| formula | system | method | remark | result |
|---|---|---|---|---|
| amorphous W64B20N16 with one added Mg atom | initial guess: largest voids, structure relaxed, mean across sites | PBEsol on r2SCAN geometries | the same calculation in r2SCAN missed its lab check; a learned potential made the glass; a lower path may be missing; the glass settled further at some sites; single hops understate the barrier to diffusion | lowest barrier for a single hop 2.34 eV; saddle-point energy of the lowest-barrier hop relative to bulk Mg 3.01 eV |
| an extra Pt atom in amorphous Ir45Ta55 | relaxed from the largest voids, mean over sites | r²SCAN | this method missed its lab check; a learned potential made the glass; single hops understate the barrier to diffusion | lowest barrier for a single hop 1.40 eV |
| amorphous Ru50Zr50 with one added Ga atom | initial guess: largest voids, structure relaxed, mean across sites | PBEsol on r2SCAN geometries | the same calculation in r2SCAN missed its lab check; a learned potential made the glass; single hops understate the barrier to diffusion | lowest barrier for a single hop 1.14 eV |
| amorphous Ta4N with one added Au atom | initial guess: largest voids, structure relaxed, mean across sites | r²SCAN | this method missed its lab check; a learned potential made the glass; other atoms move most in some hops; some hops don't start from their lowest state; single hops understate the barrier to diffusion | lowest barrier for a single hop 2.31 eV; saddle-point energy of the lowest-barrier hop relative to bulk Au 1.87 eV |
| amorphous Ti38B25N37 with one added Y atom | initial guess: largest voids, structure relaxed, mean across sites | PBEsol on r2SCAN geometries | the same calculation in r2SCAN missed its lab check; a learned potential made the glass; other atoms move most in some hops; single hops understate the barrier to diffusion | lowest barrier for a single hop 2.81 eV; saddle-point energy of the lowest-barrier hop relative to bulk Y 1.33 eV |
| amorphous TiB2 with one added Ag atom | initial guess: largest voids, structure relaxed, mean across sites | PBEsol on r2SCAN geometries | the same calculation in r2SCAN missed its lab check; a learned potential made the glass; the glass settled further at some sites; other atoms move most in some hops; single hops understate the barrier to diffusion | lowest barrier for a single hop 2.86 eV; saddle-point energy of the lowest-barrier hop relative to bulk Ag 3.89 eV |
| amorphous TiB2 with one added Y atom | initial guess: largest voids, structure relaxed, mean across sites | r²SCAN | this method missed its lab check; a learned potential made the glass; the glass settled further at some sites; single hops understate the barrier to diffusion | lowest barrier for a single hop 4.15 eV; saddle-point energy of the lowest-barrier hop relative to bulk Y 2.72 eV |
| amorphous Ni50Zr50 with one added Pt atom | initial guess: largest voids, structure relaxed, mean across sites | PBEsol on r2SCAN geometries | the same calculation in r2SCAN missed its lab check; a learned potential made the glass; single hops understate the barrier to diffusion | lowest barrier for a single hop 1.14 eV |
| amorphous Hf41Si11N48 with one added Ti atom | initial guess: largest voids, structure relaxed, mean across sites | r²SCAN | this method missed its lab check; a learned potential made the glass; some hops end in hardly any well; single hops understate the barrier to diffusion | lowest barrier for a single hop 1.26 eV; saddle-point energy of the lowest-barrier hop relative to bulk Ti 1.14 eV |
| an extra Sn atom in amorphous Mo2C | relaxed from the largest voids, mean over sites | PBEsol on r2SCAN geometries | the same calculation in r2SCAN missed its lab check; a learned potential made the glass; single hops understate the barrier to diffusion | lowest barrier for a single hop 1.98 eV; saddle-point energy of the lowest-barrier hop relative to bulk Sn 3.97 eV |
| amorphous Ta40W35Si25 with one added Sn atom | initial guess: largest voids, structure relaxed, mean across sites | RPBE on r2SCAN geometries | the same calculation in r2SCAN missed its lab check; a learned potential made the glass; single hops understate the barrier to diffusion | lowest barrier for a single hop 1.73 eV |
| amorphous TiSi with one added P atom | initial guess: largest voids, structure relaxed, mean across sites | RPBE on r2SCAN geometries | the same calculation in r2SCAN missed its lab check; a learned potential made the glass; other atoms move most in some hops; single hops understate the barrier to diffusion | lowest barrier for a single hop 0.73 eV; saddle-point energy of the lowest-barrier hop relative to bulk P 0.44 eV |
| an extra W atom in amorphous Ta39Al14N47 | relaxed from the largest voids, mean over sites | r²SCAN | this method missed its lab check; a learned potential made the glass; single hops understate the barrier to diffusion | lowest barrier for a single hop 1.40 eV; saddle-point energy of the lowest-barrier hop relative to bulk W 3.92 eV |